Compound	Case	Method	Remark	Result
germanium (100) surface (2×1) whose dimers each carry one hydrogen atom and one OH group, with all the groups on the same side of the row	C atom (in C2H5Zn; bonded to 2 H, C and Zn) of the adsorbed product of the step O-H* + ZnEt2 → O-ZnEt* + C2H6, surface coverage 0.78 nm⁻²	r2SCAN on r2SCAN+rVV10 geometries	the product may have lower forms	ground-state Bader charge of C -0.26 e; Q_Bader of C (final state, incl. core-hole charge) -1.14 e; increase in the adsorbate's Bader electron population with the core hole (an overestimate of the charge transfer) 0.18
hydroxyl-covered (0001) face of alpha-Al2O3 bearing 15.3 bridged OH groups per square nanometre	C atom (bonded to 3 H and N; one of 6 alike) of intact adsorbed In(NMe2)3, surface coverage 0.73 nm⁻²	r2SCAN on r2SCAN+rVV10 geometries	-	ground-state Bader charge of C 0.37 e; Q_Bader of C (final state, incl. core-hole charge) -0.77 e; increase in the adsorbate's Bader electron population with the core hole (an overestimate of the charge transfer) 0.10; peak-to-peak variation of the initial-state carbon 1s shift among like atoms 0.21 eV